harmonic transition-state theory on rev-vdW-DF2 gives H2O* dissociation to OH* and H* on Rh(211) with 1.7 preadsorbed methylcyclopentadienyl groups per nm² (1.78 nm² cell) (remark: this method missed its lab check on clean surfaces' barriers; the layer has a lower arrangement that the search missed; counts from the reactant's rearranged layer; any barrier to entering the layer is left out) a log10 of the reaction probability per collision from the gas (300 °C, if the layer doesn't block it) of -2.4.

HSE06 (partly with r²SCAN force constants) + T-matrix and Boltzmann transport predicts that W on In's site in wurtzite InN [P63mc] (charge +3, no free-carrier scattering, 1e20 defects/cm³) (remark: the same calculation in r2SCAN missed its lab check on dopants that give free carriers; the defect's scattering is probably a little low; from a small supercell, whose images affect the defect strongly) has a mean phonon-defect scattering rate (0.5 THz) of 0.025 ns⁻¹, a mean phonon-defect scattering rate (1 THz) of 0.45 ns⁻¹, a mean phonon-defect scattering rate (1.5 THz) of 2.8 ns⁻¹, a mean phonon-defect scattering rate (2 THz) of 11 ns⁻¹, a mean phonon-defect scattering rate (3 THz) of 68 ns⁻¹ and a mean phonon-defect scattering rate (4 THz) of 73 ns⁻¹.

r²SCAN molecular dynamics gives the recoil ejection of Cl from the surface of chlorinated m-HfO2(-111) with 2.3 on-top Cl and 6.9 bridge-site Cl per nm² (kick 50° from the outward normal at a random open azimuth to the Cl atom, which has 1 Cl-Hf bond to the surface and is outermost, 1.31 nm² cell at 0 K) (remark: not checked against measurements; a weaker kick sends it skimming sideways, and might free it in the end) a threshold recoil energy of 8.92 eV and a ratio of the threshold recoil energy to the frozen-atom removal energy of 1.69.

LAK on r²SCAN geometries gives a Ga atom (bonded to 4 O; 3.93 Å from the defect) at interstitial H (charge -1; as a hydroxyl; nearest metals Ga at 2.5 Å, Ga at 2.8 Å, Ga at 2.8 Å, Ga at 2.8 Å and Zn at 3.2 Å) in amorphous Ga-Zn oxide (Ga:Zn = 5:1) (remark: such values missed their lab check; a learned potential made the glass; metals trap two of the electrons) a quadrupole coupling C_Q of ⁷¹Ga of 16.7 MHz.

r²SCAN ΔSCF on r²SCAN+rVV10 geometries predicts that a C atom (bonded to 3 H and Si; C-Si 1.88 Å) of intact adsorbed SiMe2(NMe2)2 on In2O3(111) (bixbyite, clean surface) (coverage 0.56 per nm²) (remark: not checked against measurements) has a core-level C 1s binding-energy shift (relative to C bonded to 3 H and Si in gaseous SiMe2(NMe2)2) of 0.60 eV, an initial-state part of the C 1s shift (relative to C bonded to 3 H and Si in gaseous SiMe2(NMe2)2) of 1.51 eV and a final-state (screening) part of the C 1s shift (relative to C bonded to 3 H and Si in gaseous SiMe2(NMe2)2) of -0.91 eV.

PBEsol on rescaled r²SCAN geometries predicts that cleavage on the (111) plane of SrTiO3 (strontium titanium oxide) [Pm-3m] (cubic perovskite structure, with a stepped cut in a cell of 5.52 × 9.57 Å) (remark: not checked against measurements; in r2SCAN the structure is unstable, or nearly so, even before it's strained; may depend on the slab's thickness) has a relaxed work of separation (both faces together, for the lowest structure found in r2SCAN) of 2.62 J/m².

r²SCAN+rVV10 on rescaled r²SCAN geometries predicts that I trapped at a vacancy of Ni in Ni3Al [Pm-3m] (I next to 11 Ni and 1 Al, one Al atom moved from its own site to a site of Ni) (remark: not checked against measurements; run without spin, though r2SCAN would give the crystal moments; the lowest interstitial has a host atom off its site, which may take a high barrier to reach; in the undisturbed crystal it would dissolve less, bind to vacancies much more strongly and perhaps move faster; the small cell strains the interstitial, raising its energy) has a binding energy of interstitial I to the vacancy (positive if they attract, without zero-point energy) of 5.32 eV and a binding energy of interstitial I to the vacancy (positive if they attract, with zero-point energy from r2SCAN) of 5.32 eV.

RPBE//r²SCAN+rVV10 predicts that the ligand transfer F* + TiCl4 → Cl* + TiFCl3, which hands Cl to a top Cd atom (originally bonded to 7 F) on CdF2 (111) surface (1.50 nm² cell) (remark: r2SCAN+rVV10 missed its lab check on barriers; a higher saddle may lie on the way; a more strongly bound state lies off this path) has an overall barrier (largest rise from any state to a later one, desorption included) of 0.56 eV.

r²SCAN gives a Ga atom (bonded to 5 O; 2.54 Å from the defect) at interstitial H (charge -1; as H on metal; nearest metals Ga at 1.6 Å, Ga at 2.5 Å, Zn at 2.7 Å, Ga at 2.8 Å and Zn at 3.0 Å) in amorphous Ga-Zn oxide (Ga:Zn = 1:1) (remark: not checked against measurements; a learned potential made the glass; usually not the lowest form at this charge; includes a lasting rearrangement of the glass; without the cell's charged background, about 0.2 eV higher per unit of positive charge; with the core hole its sign may differ) an initial-state Ga 1s binding-energy shift (relative to its element's mean in the defect-free film) of -0.63 eV and an initial-state Ga 1s binding-energy shift (relative to the same atom without the defect) of -0.20 eV.

harmonic transition-state theory on rev-vdW-DF2 gives the reaction RuCp2* → Ru(Cp)* + (Cp)* on Ru(0001) precovered with 10.1 O per nm² (1.59 nm² cell) (remark: this method missed its lab check on clean surfaces' barriers; DFT didn't follow the whole path; may be too fast, as any rise to the separated fragments isn't counted) a log10 of the forward rate constant in s⁻¹ (200 °C) of -9.9, a log10 of the forward rate constant in s⁻¹ (300 °C) of -5.8 and a log10 of the forward rate constant in s⁻¹ (400 °C) of -2.9.

optB88-vdW//rev-vdW-DF2 predicts that Ni(tmeda)Cl2* + Al(CH3)3* → Ni(tmeda)Cl* + Al(CH3)3Cl* on the Al-terminated NiAl(100) surface (tmeda: tetramethylethylenediamine) (remark: the same calculation in rev-vdW-DF2 missed its lab check; the barrier may be far too high, as the path may not begin at the reactant's lowest pose; only an estimate, as no saddle converged) has an activation barrier from the separately adsorbed reactants of 0.29 eV.

r²SCAN predicts that O interstitial in amorphous In-Ga-Zn-O (In:Ga:Zn = 1:4:1) (charge -1, with O bonded to Ga at 1.87 Å, In at 2.21 Å) (remark: a learned potential made the glass; a lower form of another sort isn't counted) has a Bader charge of that O of -0.91 e.

rev-vdW-DF2 predicts that the HCN adsorbate on Pt(111) has a zero-point energy change on adsorption of 0.06 eV, a net Bader charge on the adsorbate of -0.21 e, a work function change on adsorption (one adsorbate per 1.29 nm²) of -0.20 eV and a highest harmonic wavenumber of the adsorbate of 3010 cm-1.

PBEsol on HSE06 geometries gives a Ga-for-Ge substitution neighboring a Si-for-Ge substitution in argutite (germanium oxide) (charge 0, spin 1/2, about Cs symmetry, nucleus: Ge with 6 O at 1.87 to 1.92 Å, 4.27 Å from the atom with the most spin, mean of 2 alike) (remark: the isotropic part lacks core polarization) an isotropic ⁷³Ge hyperfine coupling a of 1.89 MHz and an axial ⁷³Ge hyperfine coupling b (A∥ = a + 2b) of -0.02 MHz.

RPBE on r²SCAN geometries gives Be migration by the vacancy mechanism in Cu [Fm-3m] (on Cu's site, paired with a vacancy of Cu) (remark: not checked against measurements) a migration barrier (in all three dimensions) of 0.56 eV, a top of the highest hop in which the guest moves (above the lowest guest-vacancy pair) of 0.56 eV and a solute-vacancy binding energy (positive if they attract) of 0.02 eV.

r²SCAN gives an O atom (bonded to 3 In; 1.62 Å from the defect) at interstitial H (charge -1; as a hydroxyl; nearest metals In at 2.5 Å, In at 2.7 Å, In at 2.8 Å, In at 2.8 Å and In at 3.1 Å) in a-In-Zn-O (cation ratio In:Zn = 1:1) (remark: such values missed their lab check; a learned potential made the glass; it may ionize in a larger cell; metals trap two of the electrons, and in HSE06 such forms are almost never as stable as charge +1) a quadrupole coupling C_Q of ¹⁷O of 3.55 MHz and a field-gradient asymmetry η of 0.21.

r²SCAN+rVV10 gives antipolar orthorhombic Pbca HfO2 with a cerium cation fraction of 6.25% (clamped to the polar phase's (001) plane at +1% biaxial strain, in its own lowest orientation, one quasi-random Hf30Ce2O64 cell) (remark: not checked against measurements) a shortest edge of the pseudocubic cell of 4.986 Å, a middle edge of the pseudocubic cell of 5.097 Å and a longest edge of the pseudocubic cell of 5.304 Å.

r²SCAN+rVV10 gives the band of the Si-N stretch of NH2 bonded to Hf and Si (one mode per cell) at the reacting site after the step N-H* + Hf(NEtMe)4 → N-Hf(NEtMe)3* + HNEtMe on (101)-oriented alpha-cristobalite SiO2 with 4.9 surface NH2 sites per nm² (1.6 nm² cell) (remark: not checked against measurements; one of several forms of this termination; the product may have lower forms; less sure, as it couples to atoms that were held) an infrared intensity (per cell, field normal to the surface) of 75 km/mol.

ωB97M-V//ωB97X-D3(BJ) predicts that the gas-phase dissociative electron attachment e⁻ + Cu(acac)(NH3) → Cu(NH3)⁻ (as loosely held pieces) + acac (acac: acetylacetonato) (remark: not checked against measurements) has a thermochemical threshold energy at 0 K of 3.24 eV.

r²SCAN predicts that Si diffusion by exchange with a vacancy in Ru2Al3 [I4/mmm] (starting from Si on Ru's site and a vacancy of Ru, whose lowest pair has Si moved to Al's site, rich limits set by the pure elements or spontaneous vacancies, ignoring other compounds) (remark: this method missed its lab check; may not be converged with the cell's size; an upper bound; diffusion in real samples may be far faster) has an activation energy of diffusion with equilibrium vacancies (Ru-rich) of 4.65 eV and an activation energy of diffusion with equilibrium vacancies (Al-rich) of 2.73 eV.

r²SCAN predicts that polar orthorhombic Hf0.75Zr0.25O2 (space group 29) with cation-site Sr at 3.12% and compensating O vacancies on 1.56% of the O sublattice (stress-free, one quasi-random Hf23Zr8SrO63 cell, uniform polarization reversal with oxygen crossing the cation planes, through Pbcm) (remark: not checked against measurements) has a switching barrier of 163.7 meV per formula unit, an energy of the reversed state relative to the start, with the dopants left in place of -1.5 meV per formula unit and a spontaneous polarization (half the charge switched along c) of 66.6 μC/cm².

HSE06 ΔSCF on r²SCAN geometries gives Mg on B's site next to a vacancy of N in BN [F-43m] (charge -2, atom: N with 3 B at 1.49 to 1.51 Å and 1 Mg at 1.90 Å, 1.9 Å from the defect) (remark: such values missed their lab check; the ground state's spin is unsure) a core-level N 1s binding-energy shift (relative to the perfect crystal) of -2.75 eV.

PBEsol on HSE06 geometries predicts that a Si-for-Al substitution neighboring a Ti-for-Al substitution in AlN (aluminum nitride) (charge -1, spin 3/2, about C1 symmetry, nucleus: Al with 4 N at 1.89 to 1.96 Å, 2.87 Å from the atom with the most spin) has a quadrupole coupling eQVzz/h of ²⁷Al of -4.62 MHz and a net spin on the atom (in its Voronoi cell) of 0.154 electrons.

HSE gives a Ba-for-Al substitution in InAl3P4 [P-43m] (an ordered alloy) a distance from the Ba atom to its nearest neighbour, P (charge +2) of 2.97 Å, a displacement of the Ba atom from the lattice site (charge +2) of 0.80 Å, a distance from the Ba atom to its nearest neighbour, P (charge 0) of 2.88 Å, a displacement of the Ba atom from the lattice site (charge 0) of 0.74 Å, a distance from the Ba atom to its nearest neighbour, P (charge -1) of 2.91 Å and a displacement of the Ba atom from the lattice site (charge -1) of 0.40 Å.

r²SCAN+rVV10 predicts that the band of the bend of NH bonded to Hf and Si (mixed with the N-C stretch of CH3 bonded to N; 2 modes per cell) at the reacting site after the step N-H* + Hf(NEtMe)4 → N-Hf(NEtMe)3* + HNEtMe on Si(100)-(2×1) with coadsorbed NH2 and H (one pair per dimer, all NH2 along one edge of the dimer row) (1.2 nm² cell) (remark: the product may have lower forms) has a harmonic wavenumber (intensity-weighted mean) of 992 cm-1 and a harmonic wavenumber with D in place of H of 745 cm-1.

r²SCAN-D4/SMD//B3LYP-D4 with no outer waters predicts that the reaction [Zn(H2O)6]²⁺ + C7H4O3²⁻ ⇌ [Zn(C7H4O3)(H2O)4] + 2 H2O in aqueous solution (ligand, in any protonation state: salicylate) (remark: the same calculation in ωB97M-V/SMD missed its lab check; the method's mean absolute error on like measurements is 10.1 log units) has a log10 of the binding constant at 25 °C of 18.5.

r²SCAN+rVV10//rev-vdW-DF2 gives fluorine-assisted abstraction NH3* + F* → NH2* + HF* on Ir(211) precovered with 12.8 F per nm² (1.09 nm² cell) (remark: not checked against measurements; the layer rearranges into a higher form than its reference, and a lower one may exist; an adsorbed state may be short-lived) a reaction energy (each species adsorbed separately) of -0.33 eV.

r²SCAN predicts that interstitial N at the coincidence interface of Si-terminated CoSi2(111) with bcc Ta(110) (most stable interstitial site, one solute atom per 1.22 nm², matched at 5:8 surface cells, rotated by 24.7°, Ta strained by 0.5% and -1.5%) (remark: not checked against measurements; an idealized interface, with no sites tried inside the Ta) has a segregation energy from its most stable form, which pushes one Co off its site into an interstice, in bulk CoSi2 (negative if bound) of -3.53 eV.

LAK on r²SCAN geometries gives a Zn atom (bonded to 4 O; 3.56 Å from the defect) at an O vacancy holding two H (charge 0; as two H on metals; the missing O was bonded to 2 In and 2 Zn; nearest metals In at 2.2 Å, In at 2.2 Å, Zn at 2.4 Å, Zn at 3.1 Å and Zn at 3.1 Å) in amorphous In-Ga-Zn-O (In:Ga:Zn = 2:1:3) (remark: such values missed their lab check; a learned potential made the glass) a quadrupole coupling C_Q of ⁶⁷Zn of 22.7 MHz.

RPBE//r²SCAN+rVV10 predicts that the reaction SiH2CH3* + H* → SiH2* + CH4(g) (elimination from an adsorbed fragment; the group's CH3 leaves with the other site's H) at neighbouring atoms of two dimers in one row (Ge-SiH2CH3 and Ge-H) on otherwise hydrogen-covered germanium (001)-(2×1) surface (2.56 nm² cell) (remark: not checked against measurements; a lower path may exist; a spin crossing wasn't calculated; a state with two lone dangling bonds may have a lower, spin-polarized form; other bonds change too; the path's product lies well above the lowest) has a reverse barrier (from the adsorbed products) of 1.55 eV.

ωB97M-V/SMD//B3LYP-D4 gives Al–P bond cleavage in AlCl2(H2O)-PH2 (a cluster model of AlP) by OH⁻ in aqueous solution (3 further explicit waters, etchant at 1 mol/L, hydrolysis) (remark: this method missed its lab check; a lower path may exist; the metal has fewer neighbors than in many solids, so may react far more easily than its film; the metal may hold too few waters; ωB97M-V's barriers on metals are below measured ones) a Gibbs energy barrier at 25 °C (largest rise from the reactants or any minimum reached first) of 46.1 kJ/mol and a log10 of the Eyring rate per bond in s⁻¹ (25 °C, 1 mol/L of etchant) of 4.7.

HSE predicts that an As-for-N substitution neighboring a Ca-for-Ga substitution in GaN (gallium(III) nitride) (charge 0, spin 1/2, about C3v symmetry, nucleus: N with 4 Ga at 1.94 to 1.97 Å, 3.18 Å from the atom with the most spin, mean of 3 alike) has an isotropic ¹⁴N hyperfine coupling a of 8.20 MHz, an axial ¹⁴N hyperfine coupling b (A∥ = a + 2b) of 3.10 MHz, a quadrupole coupling eQVzz/h of ¹⁴N of 0.50 MHz, a field-gradient asymmetry η of 0.09, a net spin on the atom (in its Voronoi cell) of 0.058 electrons and a net s spin on the atom (in its PAW sphere) of 0.004 electrons.